First-principles data

| Crystal | Space group | Method | Shortest Pt–Ga distance [Å] | Shortest Pt–Au distance [Å] |
|---|---|---|---|---|
| monoclinic AuGa2Pt | C2/m | r²SCAN | 2.57 | 2.70 |